Cd1 Pb1 Sb4 Sn2 (I-4, no. 82) by PBEsol (remark: without LO-TO splitting) -> top zone-centre optical mode 166 1/cm
C1 Ge5 Si2 (P3m1, no. 156), -0.75% uniaxial strain along [11-20] by SevenNet-0 (machine-learned potential) -> mean atomic volume 19 Å³/atom
Mg1 Se2 Te3 Zn4 (R3m, no. 160) by HSE06 -> mean atomic volume 27 Å³/atom
Au4 Sc1 (I4/m, no. 87), +0.8% uniaxial strain along [110] by r²SCAN (remark: without LO-TO splitting) -> top zone-centre optical mode 214 1/cm
Ag2 Br3 I1 K6 (C2, no. 5) by r²SCAN+D4 (remark: doubtful) -> directional harmonic mean hole mass ⟨1/mh*⟩⁻¹ 1.739 m0
Al1 P1 S1 Si1 (P3m1, no. 156) by rev-vdW-DF2 -> elastic stiffness c13 12.25 GPa, elastic stiffness c33 32.16 GPa, elastic stiffness c44 8.18 GPa, Poisson's ratio νH in the Hill approximation 0.247
K2 Pb1 Te4 Zr1 (P2/m, no. 10) by TPSSh -> calculated energy gap 0.8 eV
Bi1 Br3 Cd1 Cl3 Rb1 (P1, no. 1) by PBEsol -> lowest Γ-point phonon frequency excluding acoustic modes (imaginary reported as negative) 25.92 1/cm, relative permittivity εr (electronic contribution, averaged over directions) 3.383, mean long-wavelength refractive index 1.839